We ran r²SCAN on Ge_Be in wurtzite BeO (neutral charge state) and found that its off-centre shift of germanium relative to the lattice site is 0.10 Å.
When Ge on Al's site in zinc-blende AlAs (space group F-43m) (charge +1) is calculated with r²SCAN, the off-centre shift of germanium relative to the lattice site is 0.00 Å.
When Ge on Ga's site in wurtzite GaN (space group P63mc) (charge +1) is calculated with r²SCAN, the off-centre shift of germanium relative to the lattice site is 0.00 Å.